Calculated properties

r2SCAN predicts that ScTaRu [I4/mmm] has an interband imaginary permittivity ε″ at 3 eV of 21 and an interband imaginary permittivity ε″ at 5 eV of 12.
r2SCAN predicts that Hf₆CuTe₂ [P6̄2m] has an interband imaginary permittivity ε″ at 3 eV of 13 and an interband imaginary permittivity ε″ at 5 eV of 9.6.
r2SCAN gives HfCuZn4 [P4/mmm] an interband imaginary permittivity ε″ at 3 eV of 16 and an interband imaginary permittivity ε″ at 5 eV of 7.6.
r2SCAN gives TaPdPt6 [P4/mmm] an interband imaginary permittivity ε″ at 0.5 eV of 79, an interband imaginary permittivity ε″ at 0.75 eV of 60, an interband imaginary permittivity ε″ at 1 eV of 36, an interband imaginary permittivity ε″ at 1.25 eV of 30, an interband imaginary permittivity ε″ at 1.5 eV of 37 and an interband imaginary permittivity ε″ at 2 eV of 46.